Task: estimate the transition-state theory on ωB97M-V//r2SCAN+rVV10 result for the reaction O-H* + SiMe3(NMe2) → O-SiMe3* + HNMe2 (SiMe3(NMe2) = (dimethylamino)trimethylsilane) on methyl-functionalized amorphous SiO2 (model of SiOCH) with 2.8 Si-CH3/nm² and 1.4 OH/nm² (1.45 nm² cell, gas at 10 Pa) (remark: r2SCAN+rVV10 missed its lab check on sticking probabilities; one patch of a glass that a learned potential made; the slab may have a lower form).
Answer: log10 of the net rate per site in s⁻¹, ignoring competing reactions (150 °C) 0.1, log10 of the net rate per site in s⁻¹, ignoring competing reactions (250 °C) -0.4, log10 of the net rate per site in s⁻¹, ignoring competing reactions (350 °C) -0.6 and log10 of the net rate per site in s⁻¹, ignoring competing reactions (450 °C) -0.8

Task: estimate the LAK ΔSCF on r2SCAN geometries result for an O atom (of a hydroxyl; neighbours Ga at 1.94 Å (which has 4 O), In at 2.29 Å (5 O), In at 2.59 Å (6 O); H at 0.976 Å; 0.98 Å from the defect) at an O vacancy holding two H (charge +2; as one H on metal and a hydroxyl; the missing O was bonded to 2 In, 1 Ga and 1 Zn; nearest metals Ga at 1.9 Å, Zn at 2.1 Å, In at 2.3 Å, In at 2.5 Å and Zn at 3.3 Å) in InGaZnO4 (amorphous, quench rate = 3 K/ps) (remark: a learned potential made the glass; without the cell's charged background, about 0.2 eV higher per unit of positive charge).
Answer: core-level O 1s binding-energy shift (relative to its element's mean in the defect-free film) 2.11 eV

Q: What does vdW-DF2 give for GaCl3 adsorbed on the Ru(0001)(2×2)-O surface with O in hcp hollows at 1/4 ML (coverage 0.99 per nm², intact) (remark: at best metastable, as a reacted form is lower in r2SCAN+rVV10)?
A: The shortest bond from adsorbate Ga to surface O is 1.97 Å.

Task: estimate the ωB97M-V//ωB97X-D3(BJ) result for the gas-phase dissociative electron attachment e⁻ + MnCl3 → MnCl2⁻ + Cl (remark: not checked against measurements).
Answer: thermochemical threshold energy at 0 K -0.02 eV

Task: estimate the ωB97M(2) with measured sublimation enthalpies and rev-vdW-DF2's formation energy of the solid result for the reaction 5 NbF5(g) + 37/4 SiHCl3(g) + 37/4 H2(g) → Nb5Si3(s) + 25/4 SiF4(g) + 111/4 HCl(g) (remark: the same calculation in ωB97M-V missed its lab check).
Answer: reaction enthalpy at 298 K 2.84 eV

Q: What does PBEsol give for a single W adatom on Mo(110) under 1.5% of biaxial compression (remark: not checked against measurements)?
A: The hopping diffusion barrier in the easiest direction is 0.702 eV.

Task: estimate the r2SCAN result for an O atom (bonded to 3 In and 1 Zn; 3.86 Å from the defect) at interstitial H (charge -1; as H on metal; nearest metals In at 1.8 Å, In at 2.1 Å, Zn at 2.2 Å, Zn at 2.8 Å and Ga at 3.0 Å) in amorphous oxide with a metal composition of In:Ga:Zn = 4:1:1 (remark: such values missed their lab check; a learned potential made the glass; the structure isn't a minimum in HSE06; usually not the lowest form at this charge).
Answer: quadrupole coupling C_Q of ¹⁷O -2.03 MHz and field-gradient asymmetry η 0.32

Task: estimate the ωB97M-V//ωB97X-D3(BJ) result for the gas-phase dissociation NbOBr⁺ → NbO + Br⁺ (remark: not checked against measurements).
Answer: dissociation energy at 0 K 7.74 eV

Q: What does ωB97M-V//ωB97X-D3(BJ) give for the gas-phase dissociation In(C5Me5)⁺ → In + C5Me5⁺ (remark: not checked against measurements)?
A: The dissociation energy at 0 K is 2.79 eV.

Task: estimate the r2SCAN+rVV10 result for the band of the symmetric N-H stretch of NH2 bonded to Si (the higher in wavenumber of 2 such; one mode per cell) at the reacting site after the step N-H* + MoO2Cl2 → N-MoO2Cl* + HCl on silicon (100)-(2×1) surface with one NH2 group and one hydrogen atom per dimer and the groups lined up on one side of the row (1.2 nm² cell) (remark: not checked against measurements; this method's intensities are noisy on Si and Ge, and weak ones by twofold or more; the product may have lower forms).
Answer: infrared intensity (per cell, field normal to the surface) 2.9 km/mol

Q: What does rev-vdW-DF2 give for the surface reaction AlH2I_ads → AlHI_ads + H_ads on CoAl(110), Al/Co termination (remark: this method puts whole depositions too far uphill)?
A: The reaction energy (each species adsorbed separately) is -0.21 eV.

Q: What does HSE06 give for the germanium–vacancy complex (GeSi–VN) in beta-N4Si3 (charge 0, spin 1/2, on the N site with 3 Si at a mean 1.73 Å, about Cs symmetry, nucleus: Si with 3 N at 1.71 to 1.73 Å, 3.25 Å from the atom with the most spin)?
A: The net spin on the atom (in its Voronoi cell) is 0.236 electrons, the net s spin on the atom (in its PAW sphere) is 0.041 electrons, the net p spin on the atom (in its PAW sphere) is 0.079 electrons and the net d spin on the atom (in its PAW sphere) is 0.010 electrons.